When the reaction Ru(CH2CHCHCH2)(CO)2* → Ru(CH2CHCHCH2)(CO)* + CO* on Ru(0001) is calculated with r²SCAN+rVV10//rev-vdW-DF2 (remark: this method puts whole depositions too far uphill), the reaction energy (each species adsorbed separately) is -0.39 eV.
We ran RPBE//rev-vdW-DF2 on dissociation of adsorbed H₂ into 2 adsorbed H atoms on Al/Sc-terminated Al₃Sc(111) (remark: not checked against measurements) and found that its reaction energy (each species adsorbed separately) is -0.52 eV.
When the reaction MoO2Cl2 → MoOCl2* + O* at a full inhibitor layer of methanethiol (bound by MeSH → CH3S* + ½ H2; 7.8 per nm²), less one molecule per cell, on clean Mo(110) (1.54 nm² supercell) is calculated with rev-vdW-DF2//r²SCAN+rVV10 (remark: not checked against measurements; the inhibitors move aside, over an unknown barrier), the reaction energy (from the separated reactants to the adsorbed products) is -2.42 eV.
We ran r²SCAN+rVV10 on the ligand transfer F* + NbCl5 → Cl* + NbFCl4, which hands Cl to a top Al atom (originally bonded to 3 O and 3 F) on (0001) surface of fluorinated α-Al₂O₃, 15.3 F atoms/nm² (1.37 nm² surface cell) (remark: not checked against measurements; a surface atom is also pulled from its site; the product has a lower form) and found that its reaction energy (from the separated reactants to the separated products) is 2.62 eV.
We ran r²SCAN+rVV10 on the reaction [C6H6N]* + MoO2Br2 → Br* + [C6H6N]MoO2Br at a full inhibitor layer of aniline (bound by aniline → C6H6N* + ½ H2; 4.5 per nm²) on TiN (100), bare (1.78 nm² supercell) (remark: not checked against measurements; other bonds change too) and found that its reaction energy (from the separated reactants to the separated products) is 0.82 eV.
When the reaction Al(CH3CH(CH3)O)(N(CH3)2)2* → Al(CH3CH(CH3)O)(N(CH3)2)* + N(CH3)2* on Al-terminated γ-TiAl(110) is calculated with r²SCAN+rVV10//rev-vdW-DF2 (remark: this method puts whole depositions too far uphill; the slab's lower magnetic state isn't used), the reaction energy (each species adsorbed separately) is 0.22 eV.
When the reaction OH* + aniline → NHPh* + H2O on amorphous RuO₂ film on Ru(0001) bearing 3.8 OH/nm² (model of the native oxide on Ru) (1.57 nm² supercell) is calculated with r²SCAN+rVV10 (remark: not checked against measurements; one patch of a glass that a learned potential made), the reaction energy (from the separated reactants to the adsorbed products) is -1.03 eV, the reaction energy (from the separated reactants to the separated products) is -0.07 eV and the desorption energy of the gaseous product is 0.97 eV.
We ran RPBE//rev-vdW-DF2 on the reaction AlH(N(CH3)2)2* → AlH(N(CH3)2)* + N(CH3)2* on Al/Rh-terminated RhAl(110) (remark: this method puts whole depositions too far uphill) and found that its reaction energy (each species adsorbed separately) is 0.35 eV.
We ran optB88-vdW//rev-vdW-DF2 on the dissociation of adsorbed CH₂CH into adsorbed CH₂ and CH on Si-terminated C49 TiSi₂(021) (lattice parameters a < c < b) (remark: not checked against measurements) and found that its reaction energy (each species adsorbed separately) is -0.27 eV.
When the etch step (*Si)SiH3 + H(g) → *Si• + SiH4(g) (H• breaking the last Si-Si back bond) on H-covered Si(111) with one adatom bound to each topmost Si (1.15 nm² surface cell) is calculated with HSE06-D3(BJ)//r²SCAN+rVV10 (remark: not checked against measurements), the reaction energy (from the separated reactants to the separated products) is -0.79 eV, the reaction energy (from the separated reactants to the adsorbed products, before desorption) is -1.08 eV and the desorption energy of the gaseous product is 0.29 eV.
We ran HSE06-D3(BJ)//r²SCAN+rVV10 on the etch step (*N)2SiF2 + HF(g) + HF(g) → (*N)SiF3 + *NH + HF(g) (HF breaking the Si-N back bond, with a second HF as the proton's relay; once the site has reacted with 1 HF) on a-Si₃N₄ slab carrying 4.3 F and 4.3 NH per nm² of surface (central Si with r(Si–F) = 1.58, 1.58 Å and r(Si–N) = 1.72, 1.74 Å before reaction, scissile bond 1.72 Å, A_cell = 1.16 nm²) (remark: not checked against measurements; its edge-sharing tetrahedra may be unusually reactive; one patch of a glass that a learned potential made; one site of one small amorphous model; the surface is metastable, as it has a lower form) and found that its reaction energy (from the separated reactants to the separated products) is -0.93 eV and its reaction energy (from the separated reactants to the adsorbed products, before desorption) is -1.65 eV.
When the reaction SiHI* → SiH* + I* on Mo/Si-terminated tetragonal MoSi2(110) is calculated with optB88-vdW//rev-vdW-DF2 (remark: not checked against measurements), the reaction energy (each species adsorbed separately) is -0.49 eV.
When the reaction Si-O + H2O → Si-OH + H-O of one molecule with one Si-O bond in non-crystalline HfSiO₄ (single site picked for low TS energy, d(Si–O) = 1.65 Å, attacked Si coordination 4 O, leaving O coordination 1 Si + 2 Hf, angles to the bond at that O = 102°, 127°) is calculated with r²SCAN+rVV10 (remark: this method missed its lab check on reaction energies; a learned potential made the glass; other bonds change too; the search is unsure in glasses with a metal; the attacked bond doesn't fully break), the reaction energy (from the free gas and the empty glass, negative if favourable) is -0.78 eV.
When the reaction Al(N(CH3)2)(Me-amd)* → Al(N(CH3)2)* + Me-amd* on Al-terminated θ-CuAl2(001) (Me-amd: N,N'-dimethylacetamidinate) is calculated with r²SCAN+rVV10//rev-vdW-DF2 (remark: this method puts whole depositions too far uphill), the reaction energy (each species adsorbed separately) is 0.06 eV.
We ran rev-vdW-DF2 on splitting of chemisorbed SiH₃Cl into adsorbed SiH₂Cl and a hydrogen adatom on Si-terminated WSi₂(112) with the tetragonal structure (remark: not checked against measurements) and found that its reaction energy (each species adsorbed separately) is -1.18 eV.
When the reaction O-H* + SiMe2(tBu)(NMe2) → O-SiMe2(tBu)* + HNMe2 (SiMe2(tBu)(NMe2) = (tert-butyl)(dimethylamino)dimethylsilane) on methylated a-SiO₂ representing SiOCH, with surface densities of 2.8 nm⁻² for Si-CH₃ and 1.4 nm⁻² for OH (1.45 nm² supercell) is calculated with r²SCAN+rVV10 (remark: not checked against measurements; one patch of a glass that a learned potential made; the slab may have a lower form), the reaction energy (from the separated reactants to the adsorbed products) is -1.45 eV, the reaction energy (from the separated reactants to the separated products) is -1.05 eV and the desorption energy of the gaseous product is 0.40 eV.
We ran HSE06-D3(BJ)//r²SCAN+rVV10 with a ωB97M-V cluster correction on the reaction H* + H* → H2(g) (recombinative desorption) at neighbouring atoms of two dimers in one row (Ge-H and Ge-H) on Ge(001)-(2×1)-H surface (2.56 nm² surface cell) (remark: not checked against measurements) and found that its reaction energy (to the separated products) is 1.80 eV.
When the reaction N2H4* → NH2NH* + H* on Ir(111) precovered with 3.9 NH per nm² (1.03 nm² cell) is calculated with r²SCAN+rVV10//rev-vdW-DF2 (remark: not checked against measurements; the layer has a lower arrangement that the search missed; the search may have missed a lower arrangement of the layer), the reaction energy (each species adsorbed separately) is -0.03 eV.
We ran RPBE//rev-vdW-DF2 on the reaction CHCO* → CHC* + O* on Rh(111) precovered with 6.0 CH3C per nm² (1.01 nm² cell) (remark: not checked against measurements) and found that its reaction energy (each species adsorbed separately) is 1.13 eV.
We ran rev-vdW-DF2 on r²SCAN+rVV10 geometries on the reaction Si-O + H2 → Si-H + H-O of one molecule with one Si-O bond in Si₃₀C₁₀O₅₅H₃₀ supercell representing OSG (SiCOH) with 1 terminal methyl per 3 Si (search over bonds of this kind, lowest result) (remark: the same calculation in r2SCAN+rVV10 missed its lab check on reaction energies; the glass is a bond-switching model) and found that its reaction energy (from the free gas and the empty glass, negative if favourable) is 0.64 eV.
We ran r²SCAN+rVV10 on the reaction [C2H6N]* + HfCp2Cl2 → Cl* + [C2H6N]Hf(C5H5)2Cl (HfCp2Cl2 = dichlorobis(cyclopentadienyl)hafnium) at a full inhibitor layer of bis(dimethylamino)dimethylsilane (bound by SiMe2(NMe2)2 → SiC4H12N* + C2H6N*; 1.3 per nm²) on bare W(110) (1.48 nm² cell) (remark: not checked against measurements) and found that its reaction energy (from the separated reactants to the adsorbed products) is -0.12 eV and its reaction energy (from the separated reactants to the separated products) is 0.79 eV.
When the reaction SiH2I* → SiH2* + I* on Ru/Si-terminated CsCl-type RuSi(110) is calculated with rev-vdW-DF2 (remark: not checked against measurements), the reaction energy (each species adsorbed separately) is -0.11 eV.
When the reaction H* + H* → H2(g) (recombinative desorption) at two bonded surface atoms (Si-H and Ge-H) on H-terminated Si(110) (1.25 nm² surface cell) is calculated with HSE06-D3(BJ)//r²SCAN+rVV10 with a CCSD(T) cluster correction (remark: not checked against measurements; other bonds change too; the surface rearranged as it relaxed), the reaction energy (to the separated products) is 1.88 eV, the reaction energy (to the adsorbed products, before desorption) is 1.82 eV and the desorption energy of the gaseous product is 0.07 eV.
We ran r²SCAN on r²SCAN+rVV10 geometries on the reaction Si-O + H2O → Si-OH + H-O of one molecule with one Si-O bond in non-crystalline Na₂Si₂O₅ (at a 1.63 Å scissile bond chosen as representative, where the attacked silicon has 4 O ligands and the leaving oxygen binds 2 Si and 1 Na at 117° and 122° to the bond) (remark: the same calculation in r2SCAN+rVV10 missed its lab check on reaction energies; a learned potential made the glass; other bonds change too; the search is unsure in glasses with a metal) and found that its reaction energy (from the free gas and the empty glass, negative if favourable) is 0.11 eV.
We ran rev-vdW-DF2 on the reaction Ta(NH3)F* → Ta(NH3)* + F* on N-terminated ε-TaN(10-11) (remark: this method puts whole depositions too far uphill) and found that its reaction energy (each species adsorbed separately) is 0.27 eV.
We ran rev-vdW-DF2 on the reaction Mo((CH3)3CNH)((CH3)3CN)(NH2)* → Mo((CH3)3CN)(NH2)* + (CH3)3CNH* on Mo/N-terminated β-Mo2N(001) (remark: this method puts whole depositions too far uphill; the program warned about an electronic state) and found that its reaction energy (each species adsorbed separately) is -0.09 eV.
When Ta(CH₂)(CH₃)₂Cl₂* dissociation to Ta(CH₃)₂Cl₂* + CH₂* on TaSi₂(10-12)-Si is calculated with RPBE//rev-vdW-DF2 (remark: this method puts whole depositions too far uphill; the surface itself rearranges), the reaction energy (each species adsorbed separately) is -0.02 eV.
When the reaction Ti-O + H2O → Ti-OH + H-O of one molecule with one Ti-O bond in non-crystalline TiO₂ (at a typical Ti–O–Ti linkage of 155°, breaking bond 1.77 Å, target Ti bonded to 6 O, leaving O to 2 Ti) is calculated with PBE0-D3(BJ) on r²SCAN+rVV10 geometries (remark: the same calculation in r2SCAN+rVV10 missed its lab check on reaction energies; a learned potential made the glass; other bonds change too; the search is unsure in glasses with a metal; the attacked bond doesn't fully break), the reaction energy (from the free gas and the empty glass, negative if favourable) is 0.48 eV.
We ran rev-vdW-DF2//r²SCAN+rVV10 on the reaction RuCpEt(CO)2 → C9H9O2Ru* + H* (by C-H scission; RuCpEt(CO)2 = dicarbonyl(cyclopentadienyl)(ethyl)ruthenium) on model native oxide of Cu: Cu₂O(100), bridging OH coverage 5.6 per nm² (1.43 nm² supercell) (remark: not checked against measurements) and found that its reaction energy (from the separated reactants to the adsorbed products, with the surface annealed) is -0.53 eV.
We ran optB88-vdW//rev-vdW-DF2 on the reaction Ni(iPr-dad)* → Ni(CH3CH(CH3)NCHCHNC(CH3)CH3)* + H* on Ni(111) (iPr-dad: 1,4-diisopropyl-1,4-diazabutadiene) (remark: this method puts whole depositions too far uphill) and found that its reaction energy (each species adsorbed separately) is 0.06 eV.
When the decomposition of adsorbed SiH₃N(C(CH₃)(NCH(CH₃)₂))(CH(CH₃)₂) to adsorbed N,N'-diisopropylacetamidinate and adsorbed SiH₃ on the silicon-terminated (111) surface of NiSi₂ (iPr-amd: N,N'-diisopropylacetamidinate) is calculated with r²SCAN+rVV10//rev-vdW-DF2 (remark: not checked against measurements), the reaction energy (each species adsorbed separately) is -1.32 eV.
When the reaction CH3NCH* → CH3NC* + H* on Si-terminated MnP-type RhSi(011) (axes b < a < c) is calculated with rev-vdW-DF2 (remark: not checked against measurements), the reaction energy (each species adsorbed separately) is 0.63 eV.